Nd2CoGe2 in C2/m by GGA-PBEsol => ρ 7.88 g/cc, energy relative to competing phases 37 meV/atom, total DOS at the Fermi energy 0.84 per eV per atom
TiV3C in Pnma by r²SCAN => ρ 5.88 g/cc, energy relative to competing phases 83 meV/atom, atomization energy per atom 5.60 eV/atom, total DOS at the Fermi energy 0.68 per eV per atom
PdGe64 in R-3m by r²SCAN => ρ 5.34 g/cc, energy relative to competing phases 30 meV/atom, atomization energy per atom 3.87 eV/atom
Nb3MoSe8 in Pm by rev-vdW-DF2 => ρ 6.52 g/cc, energy relative to competing phases 9 meV/atom, total DOS at the Fermi energy 0.75 per eV per atom
In4Te3 in Pnnm, no spin by r²SCAN => ρ 6.02 g/cc, atomization energy per atom 2.74 eV/atom
Cu3SbTe4 in I-42m by HSE => ρ 6.06 g/cc, energy relative to competing phases -14 meV/atom
Hg2TeO5 in Pna2_1 by r²SCAN => ρ 9.27 g/cc, energy relative to competing phases 11 meV/atom, atomization energy per atom 2.91 eV/atom
Fr3As2Cl9 in Pnma by r²SCAN+rVV10 => ρ 4.46 g/cc, energy relative to competing phases -54 meV/atom